[r2SCAN] Y2Ag6Al (space group C2/m, monoclinic): average distance from the Ag site to its first coordination shell = 2.950 Å
[PBEsol] CsAgCdSe2 (space group I-4m2): B_0 = 28 GPa
[r2SCAN+rVV10] CS14 (space group R-3m, rhombohedral), at 0.5 GPa: hole conductivity effective mass (directional harmonic mean) = 2.556 m_e
[LDA] Ti2VAu (space group P4/mmm, tetragonal): density of states N(E) averaged over approximately E_F ± 0.2 eV = 1.104 states/eV per atom, mean Fermi velocity ⟨v_F⟩ = 2.970 10⁵ m/s
[PET-OMAD-S (machine-learned potential)] Ti2PdRh5 (space group I4/mmm, tetragonal): B_0 = 234 GPa
[vdW-DF3-opt1] ordered GeSe0.5Te0.5 (space group Pmn21, orthorhombic), +2.4% biaxial strain in the (010) plane, other dimensions held: calculated smallest direct gap = 0.710 eV
[r2SCAN] Ir8AgAu (space group P2/m, monoclinic): θ_D from the mean sound velocity = 345.6 K
[MACE-MPA-0 (machine-learned potential)] Hf2InC MAX phase (space group P63/mmc), -2% uniaxial strain along [1-100]: volume = 17.5 Å^3/atom